{"formula": "gas-phase reaction GeCl3(SH) → GeCl3 + SH", "xc": "r2SCAN-D4//PBE0-D3(BJ)", "remark": "not checked against measurements", "bond dissociation enthalpy at 298 K [kJ mol⁻¹]": 290.3}